Calculations on H2O adsorbed on a full inhibitor layer of ethanethiol (bound by EtSH + OH* → C2H5S* + H2O; 3.3 per nm²) on amorphous HfO2 with 6.7 OH per nm² (1.19 nm² cell) with transition-state theory on optB88-vdW//r2SCAN+rVV10 (remark: r2SCAN+rVV10 missed its lab check on layers' densities and losses; one patch of a glass that a learned potential made; the reference surface relaxed to a lower form) yield an Arrhenius activation energy Ea,des for desorption of the intact molecule, T = 250 °C of 0.52 eV, a common logarithm of k_des in s⁻¹ for the molecularly adsorbed species leaving intact at 150 °C of 9.8, a common logarithm of k_des in s⁻¹ for the molecularly adsorbed species leaving intact at 250 °C of 11.0, a common logarithm of k_des in s⁻¹ for the molecularly adsorbed species leaving intact at 350 °C of 11.8 and a common logarithm of k_des in s⁻¹ for the molecularly adsorbed species leaving intact at 450 °C of 12.3.
With transition-state theory on r2SCAN+rVV10, we obtain for MoCl5 adsorbed on a full inhibitor layer of (dimethylamino)dimethyl(3,3,3-trifluoropropyl)silane (bound by SiMe2(C2H4CF3)(NMe2) → SiC6H13NF3* + CH3*; 1.3 per nm²), less one molecule per cell, on W(110) (clean surface) (surface cell area 1.48 nm²) (remark: not checked against measurements; with estimated vibrations) an Arrhenius activation energy Ea,des for desorption of the intact molecule, T = 400 °C of 6.33 eV, a log10 of the pre-exponential factor for molecular desorption in s⁻¹ at 400 °C of 18.7, a common logarithm of k_des in s⁻¹ for the molecularly adsorbed species leaving intact at 250 °C of -42.3, a common logarithm of k_des in s⁻¹ for the molecularly adsorbed species leaving intact at 400 °C of -28.7 and a common logarithm of k_des in s⁻¹ for the molecularly adsorbed species leaving intact at 550 °C of -20.1.
With transition-state theory on r2SCAN+rVV10, we obtain for MoOCl4 adsorbed on F-terminated TiN(111) (a full F monolayer on the sites of the next N layer) (surface cell area 0.93 nm²) (remark: not checked against measurements; includes a rearrangement of the surface) an Arrhenius activation energy Ea,des for desorption of the intact molecule, T = 250 °C of 1.21 eV, a log10 of the pre-exponential factor for molecular desorption in s⁻¹ at 250 °C of 17.8, a common logarithm of k_des in s⁻¹ for the molecularly adsorbed species leaving intact at 150 °C of 3.3, a common logarithm of k_des in s⁻¹ for the molecularly adsorbed species leaving intact at 250 °C of 6.1, a common logarithm of k_des in s⁻¹ for the molecularly adsorbed species leaving intact at 350 °C of 8.0 and a common logarithm of k_des in s⁻¹ for the molecularly adsorbed species leaving intact at 450 °C of 9.3.
Calculations on bis(cyclopentadienyl)ruthenium adsorbed on Ru(0001), with a full layer of H in fcc hollows (1.01 nm² cell) with transition-state theory on optB88-vdW//r2SCAN+rVV10 (remark: not checked against measurements; another reaction may be faster) yield an Arrhenius activation energy Ea,des for desorption of the intact molecule, T = 250 °C of 0.56 eV, a common logarithm of k_des in s⁻¹ for the molecularly adsorbed species leaving intact at 150 °C of 9.3, a common logarithm of k_des in s⁻¹ for the molecularly adsorbed species leaving intact at 250 °C of 10.6, a common logarithm of k_des in s⁻¹ for the molecularly adsorbed species leaving intact at 350 °C of 11.4 and a common logarithm of k_des in s⁻¹ for the molecularly adsorbed species leaving intact at 450 °C of 12.0.
With transition-state theory on optB88-vdW//r2SCAN+rVV10, we obtain for trimethylindium adsorbed on a full inhibitor layer of (dimethylamino)trimethylsilane (bound by SiMe3(NMe2) + H* → SiC3H9* + C2H7N; 2.7 per nm²) on amorphous Al2O3 with 7.2 OH per nm² (1.11 nm² cell) (remark: not checked against measurements; one patch of a glass that a learned potential made; the slab has a lower form; with estimated vibrations) an Arrhenius activation energy Ea,des for desorption of the intact molecule, T = 250 °C of 0.72 eV, a common logarithm of k_des in s⁻¹ for the molecularly adsorbed species leaving intact at 150 °C of 7.7, a common logarithm of k_des in s⁻¹ for the molecularly adsorbed species leaving intact at 250 °C of 9.4 and a common logarithm of k_des in s⁻¹ for the molecularly adsorbed species leaving intact at 350 °C of 10.5.
Calculations on H2O adsorbed on a full inhibitor layer of 3-hexyne (bound by hexyne + H* → C6H11*; 2.7 per nm²) on amorphous WO3 surface bearing 4.1 OH groups per square nanometer, a model of the native oxide on W metal (surface cell area 1.46 nm²) with transition-state theory on optB88-vdW//r2SCAN+rVV10 (remark: r2SCAN+rVV10 missed its lab check on layers' densities and losses; one patch of a glass that a learned potential made) yield an Arrhenius activation energy Ea,des for desorption of the intact molecule, T = 250 °C of 0.35 eV, a common logarithm of k_des in s⁻¹ for the molecularly adsorbed species leaving intact at 150 °C of 11.2, a common logarithm of k_des in s⁻¹ for the molecularly adsorbed species leaving intact at 250 °C of 12.1, a common logarithm of k_des in s⁻¹ for the molecularly adsorbed species leaving intact at 350 °C of 12.6 and a common logarithm of k_des in s⁻¹ for the molecularly adsorbed species leaving intact at 450 °C of 13.0.
Calculations on H2 adsorbed on amorphous SiO2 with 4.1 OH per nm² after the reaction O-H* + Ru(EtCp)(NC4H4) → O-Ru(EtCp)* + pyrrole (surface cell area 1.45 nm²) with transition-state theory on rev-vdW-DF2//r2SCAN+rVV10 (remark: not checked against measurements; one patch of a glass that a learned potential made; the precursor's own reaction is doubtful; the slab has a lower form) yield an Arrhenius activation energy Ea,des for desorption of the intact molecule, T = 250 °C of 0.27 eV, a common logarithm of k_des in s⁻¹ for the molecularly adsorbed species leaving intact at 150 °C of 12.0, a common logarithm of k_des in s⁻¹ for the molecularly adsorbed species leaving intact at 250 °C of 12.6 and a common logarithm of k_des in s⁻¹ for the molecularly adsorbed species leaving intact at 350 °C of 13.0.
Calculations on AlCl3 adsorbed on a full inhibitor layer of (dimethylamino)trimethylsilane (bound by SiMe3(NMe2) → SiC5H14N* + ½ H2; 2.0 per nm²) on Mo(110) (clean surface) (surface cell area 1.54 nm²) with transition-state theory on rev-vdW-DF2//r2SCAN+rVV10 (remark: not checked against measurements; the inhibitors move aside, over an unknown barrier; with estimated vibrations) yield an Arrhenius activation energy Ea,des for desorption of the intact molecule, T = 250 °C of 1.89 eV, a common logarithm of k_des in s⁻¹ for the molecularly adsorbed species leaving intact at 150 °C of -5.7, a common logarithm of k_des in s⁻¹ for the molecularly adsorbed species leaving intact at 250 °C of -1.3 and a common logarithm of k_des in s⁻¹ for the molecularly adsorbed species leaving intact at 350 °C of 1.6.